r2SCAN+rVV10 gives Ag3 Ge1 Te4 (I-42m) a density of 6.17 g/cc, an energy above the convex hull of competing phases of 26 meV per atom, an E_coh of 2.99 eV atom⁻¹ and an electronic density of states at the Fermi level N(EF) of 0.59 per eV per atom.
r²SCAN gives aluminum hafnium nitride (AlHf4N3) (P63/mmc) a density of 11.96 g/cc, an energy above the convex hull of competing phases of 20 meV per atom, an E_coh of 7.02 eV atom⁻¹ and an electronic density of states at the Fermi level N(EF) of 0.23 per eV per atom.
r2SCAN+rVV10 predicts that titanium aluminum silicide (Ti2AlSi3) (Amm2) has a density of 3.96 g/cc, an energy above the convex hull of competing phases of 7 meV per atom, an E_coh of 5.24 eV atom⁻¹ and an electronic density of states at the Fermi level N(EF) of 0.33 per eV per atom.
r²SCAN predicts that YAu2Al intermetallic (P63/mmc) has a density of 10.55 g/cc, an energy above the convex hull of competing phases of 16 meV per atom, an E_coh of 4.46 eV atom⁻¹ and an electronic density of states at the Fermi level N(EF) of 0.47 per eV per atom.
r²SCAN gives Ta2PtBe2 (P4/mbm) a density of 14.50 g/cc, an energy above the convex hull of competing phases of -65 meV per atom, an E_coh of 6.41 eV atom⁻¹ and an electronic density of states at the Fermi level N(EF) of 0.31 per eV per atom.
r²SCAN predicts that orthorhombic perovskite yttrium indate has a density of 6.47 g/cc, an energy above the convex hull of competing phases of 44 meV per atom and an E_coh of 5.83 eV atom⁻¹.
In the lab, FeBO3 (R-3c) shows a density of 4.28 g/cm³ (trigonal, 298 K, X-ray density). r2SCAN+rVV10 predicts that calcite-type iron(III) borate has a density of 4.29 g/cc, an energy above the convex hull of competing phases of -2 meV per atom and an E_coh of 6.12 eV atom⁻¹.
When NbTe2 (C2/m) is measured, the density is 7.6 g/cm³. vdW-DF3-opt2 predicts that distorted 1T-niobium(IV) telluride has a density of 7.40 g/cc, an energy above the convex hull of competing phases of -51 meV per atom and an electronic density of states at the Fermi level N(EF) of 0.40 per eV per atom.
r2SCAN+rVV10 predicts that europium cadmium iodide (EuCd2I6) (P-31m) has a density of 5.39 g/cc, an energy above the convex hull of competing phases of 23 meV per atom and an E_coh of 2.58 eV atom⁻¹.
r²SCAN gives B2 Mn2 Si1 (Cmmm) a density of 5.83 g/cc, an energy above the convex hull of competing phases of 77 meV per atom, an E_coh of 5.00 eV atom⁻¹ and an electronic density of states at the Fermi level N(EF) of 0.17 per eV per atom.
As measured, AgGaTe2 (I-42d) has a density of 6.05 g/cm³ (chalcopyrite, X-ray) and a cohesive energy of 2.81 eV per atom (mass spectrometry). r²SCAN gives chalcopyrite silver gallium ditelluride a density of 5.85 g/cc, an energy above the convex hull of competing phases of -42 meV per atom and an E_coh of 2.90 eV atom⁻¹.
r2SCAN+rVV10 predicts that ordered Hg0.4Cd0.4Zn0.2Se (C2) has a density of 6.61 g/cc, an energy above the convex hull of competing phases of 16 meV per atom and an E_coh of 2.48 eV atom⁻¹.
r2SCAN+rVV10 gives Cu2 Se3 Si1 Te1 Zn1 (P1) a density of 5.49 g/cc, an energy above the convex hull of competing phases of 24 meV per atom and an E_coh of 3.57 eV atom⁻¹.
Measurements on Hf2AlC (P63/mmc) find a density of 9.94 g/cm³ (theoretical density from lattice parameters). r2SCAN+rVV10 gives MAX-phase Hf2AlC a density of 10.00 g/cc, an energy above the convex hull of competing phases of 28 meV per atom, an E_coh of 7.02 eV atom⁻¹ and an electronic density of states at the Fermi level N(EF) of 0.27 per eV per atom.
r²SCAN predicts that Bi1 Fe1 Li4 O12 Te2 (P1) has a density of 5.91 g/cc, an energy above the convex hull of competing phases of 56 meV per atom and an E_coh of 4.10 eV atom⁻¹.
r2SCAN+rVV10 gives Ag1 Cu2 P1 S4 (Pmn21) a density of 4.49 g/cc, an energy above the convex hull of competing phases of -2 meV per atom and an E_coh of 3.75 eV atom⁻¹.
r²SCAN predicts that CoNi intermetallic (R-3m) has a density of 9.22 g/cc, an energy above the convex hull of competing phases of 40 meV per atom, an E_coh of 4.67 eV atom⁻¹ and an electronic density of states at the Fermi level N(EF) of 1.00 per eV per atom.
r2SCAN+rVV10 gives Hf2CSe MAX phase a density of 11.84 g/cc, an energy above the convex hull of competing phases of -99 meV per atom, an E_coh of 7.29 eV atom⁻¹ and an electronic density of states at the Fermi level N(EF) of 0.14 per eV per atom.
Experiment gives ScBe13 (Fm-3c) a density of 2.088 g/cm³ (X-ray density). r²SCAN predicts that ScBe13 intermetallic (Fm-3c) has a density of 2.13 g/cc, an energy above the convex hull of competing phases of -26 meV per atom, an E_coh of 3.99 eV atom⁻¹ and an electronic density of states at the Fermi level N(EF) of 0.20 per eV per atom.
r²SCAN predicts that calcium tantalum nitride (CaTa2N3) (P63/mcm) has a density of 10.92 g/cc, an energy above the convex hull of competing phases of 47 meV per atom, an E_coh of 6.77 eV atom⁻¹ and an electronic density of states at the Fermi level N(EF) of 0.03 per eV per atom.
r2SCAN+rVV10 gives rubidium telluride (Rb2Te2) (Pbam) a density of 4.55 g/cc, an energy above the convex hull of competing phases of -24 meV per atom and an E_coh of 2.68 eV atom⁻¹.
r2SCAN+rVV10 predicts that ordered Mg0.75Cd0.25Te (P-4m2) has a density of 4.29 g/cc, an energy above the convex hull of competing phases of 2 meV per atom and an E_coh of 3.00 eV atom⁻¹.
r2SCAN+rVV10 predicts that ordered GeTe0.5Se0.5 (R-3m) has a density of 6.08 g/cc, an energy above the convex hull of competing phases of 74 meV per atom and an E_coh of 3.41 eV atom⁻¹.
In the lab, CuCrSnS4 (cubic, Fd-3m) shows a density of 4.51 g/cm³. r²SCAN gives copper chromium tin sulfide (CuCrSnS4) (P4122) a density of 4.56 g/cc, an energy above the convex hull of competing phases of -42 meV per atom and an E_coh of 3.94 eV atom⁻¹.